Computed values

PBEsol run on In3Zr, (100) surface slab, thickness of about 11 Å, with substitution of the outermost In by Mg finished: DOS within ~0.2 eV of E_F = 0.894 states/eV per atom
r2SCAN run on Ni8Ti (I4/mmm, #139) finished: formation energy per atom = -0.18 eV/atom
r²SCAN+D3(BJ) run on InS3Sc (P21/m, #11), freestanding sheet, 2 layers thick finished: CBM depth below vacuum = 4.55 eV
r2SCAN run on Ba2GeNi (R3m, #160) finished: formation energy per atom = -0.40 eV/atom
DD-RSH-CAM run on Ra2MgF6 (I4/mmm), neutral Ra vacancy, 45-atom cell finished: total magnetic moment per cell = 2 Bohr magnetons, largest local magnetic moment (spin contribution) = 0.487 Bohr magnetons
r2SCAN run on Al3As2In2Sb3 (Cm, #8) finished: electron band mass = 0.08 m_e
PBEsol run on CoIr2W (Amm2, #38), manganese incorporated on the iridium sublattice (Mn_{Ir}) (site 3 of 3), 1/16 substitution finished: unit cell dimension a = 4.253 Å, lattice constant b = 5.402 Å, cell parameter along the c axis = 9.258 Å, mean dopant-site bond length (CN = 12) = 2.626 Å, relative change in mean atomic volume = -0.954 %
SOGGA run on YbNiGa (Pnma), (001) surface, 7.3 Å film finished: work function φ = 2.62 eV